First-principles data

PET-OMat-S (machine-learned potential) predicts that orthorhombic ordered Hf₁.₅Ti₀.₅Ge (Fmm2, #42) has a transverse speed of sound in a polycrystal of 2.862 km/s and an elastic Debye temperature of 355.0 K.